{"compound": "ordered BeTe0.5Se0.5", "space_group": "I-42d", "method": "G0W0@r2SCAN (with r2SCAN's spin-orbit coupling added)", "minimum vertical band gap from one-shot GW with spin-orbit coupling [eV]": 3.39, "theoretical minimum direct gap minus fundamental gap from G0W0 with spin-orbit coupling [eV]": 0.00}